First-principles data

We ran r²SCAN+rVV10 on PtC8H12S4 [P-1] and found that its bulk modulus divided by modulus of rigidity is 2.28, its longitudinal sound velocity is 2.74 km s⁻¹, its speed of sound (transverse waves) is 1.44 km s⁻¹, its average sound velocity is 1.61 km s⁻¹, its Debye temperature is 214 K and its minimum lattice thermal conductivity κ_min is 0.63 W/mK.
When CdZn4Se5 [R3m] is calculated with DFT (r2SCAN), the bulk modulus divided by modulus of rigidity is 2.41, the longitudinal sound velocity is 4.23 km s⁻¹, the speed of sound (transverse waves) is 2.19 km s⁻¹, the average sound velocity is 2.45 km s⁻¹, the Debye temperature is 253 K and the minimum lattice thermal conductivity κ_min is 0.58 W/mK.
We ran DFT (r2SCAN) on Ga3Fe4Ti [Pmmm] (remark: metallic, and in good metals electrons carry most of the heat) and found that its bulk modulus divided by modulus of rigidity is 2.36, its longitudinal sound velocity is 5.18 km s⁻¹, its speed of sound (transverse waves) is 2.69 km s⁻¹, its average sound velocity is 3.01 km s⁻¹, its Debye temperature is 378 K and its minimum lattice thermal conductivity κ_min is 1.0 W/mK.
We ran DFT (r2SCAN) on IrY5S4 [I4/mmm] (remark: metallic, and in good metals electrons carry most of the heat) and found that its bulk modulus divided by modulus of rigidity is 1.85, its longitudinal sound velocity is 5.22 km s⁻¹, its speed of sound (transverse waves) is 2.93 km s⁻¹, its average sound velocity is 3.26 km s⁻¹, its Debye temperature is 347 K and its minimum lattice thermal conductivity κ_min is 0.79 W/mK.
When VRhIr2 [Ama2] is calculated with DFT (r2SCAN) (remark: metallic, and in good metals electrons carry most of the heat), the bulk modulus divided by modulus of rigidity is 1.81, the longitudinal sound velocity is 5.88 km s⁻¹, the speed of sound (transverse waves) is 3.32 km s⁻¹, the average sound velocity is 3.69 km s⁻¹, the Debye temperature is 460 K and the minimum lattice thermal conductivity κ_min is 1.2 W/mK.
We ran r²SCAN+U on Ba4CrNb3O12 [Im-3m] (remark: metallic, and in good metals electrons carry most of the heat) and found that its bulk modulus divided by modulus of rigidity is 1.78, its longitudinal sound velocity is 6.83 km s⁻¹, its speed of sound (transverse waves) is 3.87 km s⁻¹, its average sound velocity is 4.31 km s⁻¹, its Debye temperature is 539 K and its minimum lattice thermal conductivity κ_min is 1.4 W/mK.
When Y6Pd5Au [Immm] is calculated with DFT (r2SCAN) (remark: metallic, and in good metals electrons carry most of the heat), the bulk modulus divided by modulus of rigidity is 2.93, the longitudinal sound velocity is 4.18 km s⁻¹, the speed of sound (transverse waves) is 2.02 km s⁻¹, the average sound velocity is 2.27 km s⁻¹, the Debye temperature is 243 K and the minimum lattice thermal conductivity κ_min is 0.59 W/mK.
We ran DFT (r2SCAN) on Al2Ru3Si [Cmmm] (remark: metallic, and in good metals electrons carry most of the heat) and found that its bulk modulus divided by modulus of rigidity is 1.84, its longitudinal sound velocity is 7.10 km s⁻¹, its speed of sound (transverse waves) is 3.99 km s⁻¹, its average sound velocity is 4.44 km s⁻¹, its Debye temperature is 564 K and its minimum lattice thermal conductivity κ_min is 1.5 W/mK.
We ran DFT (r2SCAN) on RuMgSi [Pnma] (remark: metallic, and in good metals electrons carry most of the heat) and found that its bulk modulus divided by modulus of rigidity is 2.29, its longitudinal sound velocity is 6.43 km s⁻¹, its speed of sound (transverse waves) is 3.38 km s⁻¹, its average sound velocity is 3.78 km s⁻¹, its Debye temperature is 453 K and its minimum lattice thermal conductivity κ_min is 1.2 W/mK.
When SnTiF6 [C2/c] is calculated with DFT (r2SCAN), the bulk modulus divided by modulus of rigidity is 1.02, the longitudinal sound velocity is 3.03 km s⁻¹, the speed of sound (transverse waves) is 1.98 km s⁻¹, the average sound velocity is 2.17 km s⁻¹, the Debye temperature is 263 K and the minimum lattice thermal conductivity κ_min is 0.65 W/mK.
When CoTeSe2 [P2_1/m] is calculated with r²SCAN+rVV10 (remark: metallic, and in good metals electrons carry most of the heat), the bulk modulus divided by modulus of rigidity is 2.02, the longitudinal sound velocity is 2.83 km s⁻¹, the speed of sound (transverse waves) is 1.55 km s⁻¹, the average sound velocity is 1.73 km s⁻¹, the Debye temperature is 181 K and the minimum lattice thermal conductivity κ_min is 0.41 W/mK.
We ran DFT (r2SCAN) on Zr2Hf3Sc2 [C2/m] (remark: metallic, and in good metals electrons carry most of the heat) and found that its bulk modulus divided by modulus of rigidity is 1.69, its longitudinal sound velocity is 4.34 km s⁻¹, its speed of sound (transverse waves) is 2.49 km s⁻¹, its average sound velocity is 2.77 km s⁻¹, its Debye temperature is 290 K and its minimum lattice thermal conductivity κ_min is 0.64 W/mK.
We ran DFT (r2SCAN) on CoLaGeSi2 [I4mm] (remark: metallic, and in good metals electrons carry most of the heat) and found that its bulk modulus divided by modulus of rigidity is 1.64, its longitudinal sound velocity is 5.75 km s⁻¹, its speed of sound (transverse waves) is 3.33 km s⁻¹, its average sound velocity is 3.70 km s⁻¹, its Debye temperature is 425 K and its minimum lattice thermal conductivity κ_min is 1.0 W/mK.
We ran DFT (r2SCAN) on V5W7 [C2/m] (remark: metallic, and in good metals electrons carry most of the heat) and found that its bulk modulus divided by modulus of rigidity is 2.88, its longitudinal sound velocity is 5.17 km s⁻¹, its speed of sound (transverse waves) is 2.52 km s⁻¹, its average sound velocity is 2.83 km s⁻¹, its Debye temperature is 344 K and its minimum lattice thermal conductivity κ_min is 0.94 W/mK.
When spinel Al2MgS4 is calculated with DFT (r2SCAN), the bulk modulus divided by modulus of rigidity is 2.20, the longitudinal sound velocity is 7.35 km s⁻¹, the speed of sound (transverse waves) is 3.91 km s⁻¹, the average sound velocity is 4.37 km s⁻¹, the Debye temperature is 489 K and the minimum lattice thermal conductivity κ_min is 1.2 W/mK.
We ran DFT (r2SCAN) on Ru5MnV2 [I4/mmm] (remark: metallic, and in good metals electrons carry most of the heat) and found that its bulk modulus divided by modulus of rigidity is 2.96, its longitudinal sound velocity is 5.94 km s⁻¹, its speed of sound (transverse waves) is 2.87 km s⁻¹, its average sound velocity is 3.22 km s⁻¹, its Debye temperature is 404 K and its minimum lattice thermal conductivity κ_min is 1.2 W/mK.